{"compound": "otherwise H-covered Si(001)-2×1 with rebonded SB steps", "system": "reaction Ge2H6(g) → GeH3* + GeH3* (dissociative adsorption) at two neighbouring rebonded atoms at a step's foot (bare Si and bare Si), 4.73 nm² cell", "method": "transition-state theory on rev-vdW-DF2//r²SCAN+rVV10", "remark": "r2SCAN+rVV10 missed its lab check on barriers", "log10 k_ads→TS (k in s⁻¹) at 800 °C": 10.5, "log10 k_ads→TS (k in s⁻¹) at 1000 °C": 10.8}
{"compound": "porous organosilicate glass (SiCOH) with two methyl groups to three Si (modelled as Si27C18O45H54)", "system": "reaction Si-CH3 + NH3 → Si-NH2 + CH4 of one molecule with one Si-CH3 bond, at one 1.84 Å bond picked as typical, with the attacked Si bonded to 3 O and 1 C, and the leaving C to 3 H and 1 Si at angles of 109°, 111° and 112° to the bond", "method": "r²SCAN+rVV10", "remark": "not checked against measurements; the glass is a bond-switching model", "initial-state energy (molecule next to the bond) referenced to the free gas and the bare glass [eV]": -0.39}
{"compound": "GaN (gallium nitride)", "system": "Nᵢ–Al_Ga pair, charge +2, spin 1/2, about C1 symmetry, nucleus: Ga with 4 N at 1.89 to 2.06 Å, 2.84 Å from the atom with the most spin", "method": "r²SCAN on HSE06 geometries", "remark": "the isotropic part lacks core polarization; in a test radical the isotropic part was over 25% off the all-electron value", "Fermi contact term for ⁶⁹Ga [MHz]": 94.6, "axial hyperfine coupling constant b of ⁶⁹Ga (with A∥ = a + 2b) [MHz]": 24.8}
{"compound": "bare TiN(100)", "system": "reaction [C4H7O]* + RuCp2 → C5H5* + [C4H7O]Ru(C5H5)* (RuCp2 = bis(cyclopentadienyl)ruthenium) at a full inhibitor layer of butanal (bound by butanal → C4H7O* + ½ H2; 5.6 per nm²), less one molecule per cell,, 1.78 nm² cell", "method": "r²SCAN+rVV10", "remark": "not checked against measurements", "ΔEr for forming the adsorbed products from the non-interacting reactants [eV]": 1.52}